DFT results

Calculations on a (001)-oriented B1 yttrium arsenide surface (film 14.6 angstroms in thickness) with DFT (PBE) yield a surface formation energy of 0.65 J/m2.

With DFT (PBEsol), we obtain for NbWS$_2$Se$_2$ (Cm) a calculated energy gap of 0.00 eV.

With PET-OMAD-S (machine-learned potential), we obtain for In$_2$AlP$_2$As (P3m1) (remark: without LO-TO splitting) a highest-frequency Γ mode without LO–TO splitting of 414 cm⁻¹.

Calculations on Sc substituting for Hf in HfC (I4/mmm) (under +0.5% of biaxial strain in the (001) plane, 6.25% Sc) with DFT (PBE) yield an average DOS within approximately ±0.4 eV of the Fermi level of 0.147 states/eV per atom.

With DFT (PBE), we obtain for a (10-10)-oriented Nb$_2$AlC MAX phase surface (film 8.1 angstroms in thickness) an average nearest-neighbour interatomic distance of 2.297 Å, an extent of the slab's atomic coordinates along the surface normal of 6.945 Å and a shortest interatomic contact of 2.138 Å.

Calculations on Cs$_2$PdBr$_4$ (cesium tetrabromopalladate(II)) (P4/mmm) with DFT-LDA (remark: doubtful: it includes the strain energy of another functional's geometry) yield a heat of formation of -1.41 eV per atom.

Calculations on the (11-20) surface of Sc2CuGeN4 (P-6m2) (5.1 Å film) with vdW-DF (remark: doubtful: it includes the strain energy of another functional's geometry) yield a surface formation energy of 1.07 J/m2.

With EAM (force field), we obtain for Ni2Au (C2/m) a bulk modulus B$_0$ of 130 GPa.

With DFT (PBE), we obtain for a (11-20) film of TaN (about 10 Å thick) an average DOS within approximately ±0.2 eV of the Fermi level of 0.432 states/eV per atom.

Calculations on a neutral As vacancy (site 1 of 6) in GaAl5As6 (P3m1) (36-atom cell) with DFT (PBEsol) (remark: doubtful) yield a net spin magnetisation per cell of 0.250 μB and a maximum local spin moment of 0.018 μB.

With DFT-LDA, we obtain for a thin (001)-oriented layer of CuAl$_5$ (parent-cubic {111} orientation, thickness of about 13 Å, with replacement of the outermost aluminum by platinum) an E$_{vac}$ − E$_F$ of 4.90 eV.

Calculations on a neutral Al vacancy (next to 3 C and 2 O) in Al2CO (P-6m2) (32-atom cell) with r2SCAN+rVV10 yield a net spin magnetisation per cell of 1 μB and a maximum local spin moment of 0.152 μB.

With PBE0@PBE, we obtain for the (10-11) surface plane of brizziite (sodium antimonate) (film 13.5 angstroms in thickness) a calculated energy gap of 4.22 eV. Experiment gives bulk NaSbO3 (ilmenite, R-3) a band gap of 3.6 eV.

Calculations on YTiO3 (R3c) with DFT (PBEsol) (remark: doubtful: it includes the strain energy of another functional's geometry) yield a formation energy referenced to the R-3c phases of Y$_2$O$_3$ and Ti$_2$O$_3$ of 32.84 meV/atom.

With DFT-LDA, we obtain for PtNi$_2$Cu$_2$Al$_5$ (P3m1) a lowest zone-centre optic mode frequency (negative when imaginary) of 74.54 cm⁻¹.

With DFT-LDA, we obtain for a neutral native S interstitial (S$_\text{i}$) in ordered MoS$_{1.5}$Te$_{0.5}$ (P3m1) (relative to the pure elements, supercell of 24 atoms) (remark: doubtful: it includes the strain energy of another functional's geometry) an E$_f$ of 0.59 eV.

With MACE-MPA-0+D3(BJ) (machine-learned potential), we obtain for ZrSiN$_2$O (Cc) a V/N of 15.3 Å³ per atom.

Calculations on a thin (010)-oriented layer of PtNiSi$_2$ (thickness: approx. 12 Å, indexing: ordered cell) with DFT (PBEsol) yield an E$_{vac}$ − E$_F$ of 4.79 eV.

Calculations on ordered Ge$_{0.25}$Si$_{0.75}$ (P3m1) with GLLB-SC yield a calculated smallest valence-to-conduction band gap at the same k-point of 1.142 eV.

Calculations on Nb replacing Ta (Nb$_\text{Ta}$) in VTaC$_2$ (R-3m) (1 of 7 replaced) with DFT-LDA yield a substitution energy E$_{sub}$ of 0.09 eV.

With PET-OMat-S (machine-learned potential), we obtain for W2C (Pbcn) a heat of formation of -0.04 eV per atom. Measurements on W2C (phase not stated) find a formation enthalpy of -6.3 kcal/mol (298 K, combustion calorimetry).

Calculations on a (100)-oriented Ni$_2$MnGa surface (I4/mmm) (film 3.8 angstroms in thickness) with DFT (PBE) yield an average DOS within approximately ±0.2 eV of the Fermi level of 0.599 states/eV per atom, a spin polarization around the Fermi energy of -7.91 % and a maximum local spin moment of 3.806 μB.

Calculations on As replacing C (As$_\text{C}$) (next to 1 Si and 3 Ti) in TiSiC$_2$ (P3m1) (-1.5% biaxial strain in the (0001) plane (indexed on the ordered cell), 1 in 16) with DFT (PBEsol) yield a substitution energy E$_{sub}$ of 2.07 eV.

Calculations on a neutral Ge antisite on the Si site (Ge$_\text{Si}$) in ordered Si$_{0.5}$Ge$_{0.5}$ (C2/c) (32-atom supercell) with GFN1-xTB (tight binding) yield an average DOS within approximately ±0.4 eV of the Fermi level of 0.216 states/eV per atom.

With DFT (PBEsol), we obtain for CaAgP (P-62m) (remark: doubtful) a G$_{VRH}$ of 47.59 GPa, an E$_{VRH}$ of 118.6 GPa, a stiffness matrix element C11 of 137.0 GPa, a stiffness matrix element C12 of 44.33 GPa, a stiffness matrix element C13 of 49.84 GPa and a stiffness matrix element C33 of 139.7 GPa.

With HSE06@PBE, we obtain for SnGeO4 (Cmmm) a calculated smallest valence-to-conduction band gap at the same k-point of 2.762 eV.

With DFT (PBEsol), we obtain for the (11-20) surface of InBP2 (P3m1) (7.2 Å film) a valence band maximum below the vacuum level of 4.85 eV.

With HSE06@PBE, we obtain for a (100)-oriented GaPSe$_4$ surface (I-4) (film 9.0 angstroms in thickness) a calculated energy gap of 2.10 eV.

With DFT (PBEsol), we obtain for the (001) surface of Al2Cu (P2/m) (6.6 Å film) an average nearest-neighbour interatomic distance of 2.629 Å, an extent of the slab's atomic coordinates along the surface normal of 4.649 Å and a shortest interatomic contact of 2.558 Å.

Calculations on a freestanding sheet of Ge$_4$H (F-terminated in place of the outermost H) with MS2 yield a calculated energy gap of 0.35 eV.

With DFT (PBE), we obtain for a freestanding sheet of ordered W$_{0.5}$Mo$_{0.5}$SSe (Cm) (thickness of 2 layers) (remark: doubtful) a valence band maximum below the vacuum level of 5.19 eV.

With HSE06@PBE, we obtain for Al$_4$SiO$_8$ (C2/m) a calculated largest E$_g$ near the Fermi energy of 6.257 eV and a calculated highest occupied to lowest unoccupied eigenvalue gap of 6.257 eV. When Al4SiO8 (mullite, Pbam) is measured, the band gap is 7.7 eV (single crystal, 2:1-mullite).